VO$_{2}$ [Cc, No. 9] by HSE06 -> calculated lowest direct bandgap 2.11 eV
RbNa2NpO5 [Immm] by HSE06 -> calculated lowest direct bandgap 3.17 eV, calculated band gap with SOC 2.60 eV, calculated minimum direct band gap with spin-orbit coupling 2.76 eV
Li$_{6}$RuH$_{8}$ [Fm-3m, No. 225] by HSE06 -> calculated lowest direct bandgap 2.61 eV, calculated band gap with SOC 2.61 eV
Ba2VO4 [I4/mmm] by HSE06 -> calculated lowest direct bandgap 2.85 eV
NiNb$_{2}$O$_{6}$ [P321, No. 150] by HSE06 -> calculated lowest direct bandgap 3.97 eV; vs lab value: NiNb2O6 (columbite-type orthorhombic, Pbcn): band gap 2.2 eV
C$_{30}$H$_{22}$N$_{2}$S$_{6}$ [P-1, No. 2] by HSE06 -> calculated lowest direct bandgap 0.58 eV, calculated band gap with SOC 0.58 eV, calculated minimum direct band gap with spin-orbit coupling 0.58 eV
Li$_{3}$PuTi$_{2}$S$_{6}$ [C2/m, No. 12] by HSE06 -> calculated lowest direct bandgap 1.19 eV
La$_{2}$Al$_{2}$GeS$_{8}$ [Cmc2$_{1}$, No. 36] by HSE06 -> calculated lowest direct bandgap 3.00 eV, calculated band gap with SOC 2.81 eV
CaAcBiTe [R3m, No. 160] by r2SCAN+rVV10 -> calculated lowest direct bandgap 1.20 eV, calculated band gap with SOC 0.15 eV
K$_{2}$NbI$_{2}$Br$_{4}$ [C2/m, No. 12] by r2SCAN+rVV10 -> calculated lowest direct bandgap 0.53 eV, calculated band gap with SOC 0.49 eV
Cd2Sn2Sb3P [C2] by HSE06 -> calculated lowest direct bandgap 0.35 eV, calculated band gap with SOC 0.21 eV, calculated minimum direct band gap with spin-orbit coupling 0.21 eV
HgGeWO$_{6}$ [P312, No. 149] by r2SCAN -> calculated lowest direct bandgap 2.59 eV, calculated band gap with SOC 2.01 eV
Cr(HSeO3)(SeO3)·2H2O [Pc] by r2SCAN+U+rVV10 -> calculated lowest direct bandgap 3.39 eV
Dy2S2ICl [Pmm2] by HSE06 (remark: 4f levels left out) -> calculated lowest direct bandgap 3.54 eV, calculated band gap with SOC 3.39 eV, calculated minimum direct band gap with spin-orbit coupling 3.39 eV
Cs3Na2I3Br2 [I4/mmm] by r2SCAN+rVV10 -> calculated lowest direct bandgap 4.17 eV, calculated band gap with SOC 3.87 eV
Rb$_{2}$CuNiO$_{4}$ [Fdd2, No. 43] by HSE06 -> calculated lowest direct bandgap 2.78 eV